Crystal & Symmetry & System & Functional & Remark & Result \\
\hline
RbF2 & I4/mmm & - & HSE06 & - & density of states N(E) averaged over approximately EF ± 0.4 eV 0.833 states/eV per atom \\
Ti3MoNi2 & P4/mmm, No. 123 & - & MS0 & - & density of states N(E) averaged over approximately EF ± 0.4 eV 1.007 states/eV per atom \\
Mg6RhIn2 & P31m, No. 157 & substitutional cadmium impurity at the indium site, substitution level 1/12 & r²SCAN-L & doubtful & density of states N(E) averaged over approximately EF ± 0.4 eV 0.375 states/eV per atom \\
Sc3Ru2Co & C2/m & Fe substituting for Ru, 1 in 8 & HSE06 & doubtful: the cells may be in different spin or electronic states, so their differences needn't come from the stated change & density of states N(E) averaged over approximately EF ± 0.4 eV 0.439 states/eV per atom; total magnetic moment per cell 4.62 μ_B \\
TiAu & P4/mmm, No. 123 & neutral antisite gold on the titanium sublattice, periodic cell with 32 atoms & r2SCAN & - & density of states N(E) averaged over approximately EF ± 0.4 eV 1.131 states/eV per atom \\
Ti4AuSbN2 & P-6m2, No. 187 & - & PBEsol & - & density of states N(E) averaged over approximately EF ± 0.4 eV 0.707 states/eV per atom \\
NiAs-type TiS & - & substitutional tin impurity at the titanium site, substitution level 1/18 & HSE06 & - & density of states N(E) averaged over approximately EF ± 0.4 eV 0.427 states/eV per atom \\
WP2 & C2/m, No. 12 & substitutional nitrogen impurity at the phosphorus site (6-fold site), substitution level 1/24 & HSE03 & - & density of states N(E) averaged over approximately EF ± 0.4 eV 0.244 states/eV per atom \\
Pd13Te3 & Fd-3m, No. 227 & - & LDA & - & density of states N(E) averaged over approximately EF ± 0.4 eV 0.561 states/eV per atom \\
Fe5NiB6 & Amm2, No. 38 & - & r2SCAN & - & density of states N(E) averaged over approximately EF ± 0.4 eV 0.541 states/eV per atom; electron spin polarization in an energy window around EF -38.21 %; largest single-site spin moment (m_max) 1.883 μ_B \\
Nb2Mo2S7Se & Pm, No. 6 & - & r²SCAN+D3(BJ)-ATM & - & density of states N(E) averaged over approximately EF ± 0.4 eV 0.488 states/eV per atom \\
Ca3CoIn3Sn2 & P-62m & Mg substituting for Sn, 1 in 6 & SCAN+rVV10 & - & density of states N(E) averaged over approximately EF ± 0.4 eV 0.536 states/eV per atom \\
V2P & Pnma, No. 62 & - & HSE06 & - & density of states N(E) averaged over approximately EF ± 0.4 eV 0.527 states/eV per atom \\
CrNi3 & P4/mmm, No. 123 & neutral antisite chromium on the nickel sublattice (next to 12 Ni), periodic cell with 36 atoms & r2SCAN & doubtful & density of states N(E) averaged over approximately EF ± 0.4 eV 1.044 states/eV per atom; electron spin polarization in an energy window around EF -21.19 %; total magnetic moment per cell 14.94 μ_B; largest single-site spin moment (m_max) 2.400 μ_B \\
Ti5GaSi2 & I4/mcm & neutral Ti vacancy (14-fold site), 32-atom cell & r2SCAN & - & density of states N(E) averaged over approximately EF ± 0.4 eV 0.971 states/eV per atom \\
HfZr2Ti4N7 & R3m, No. 160 & - & HSE06 & - & density of states N(E) averaged over approximately EF ± 0.4 eV 0.313 states/eV per atom \\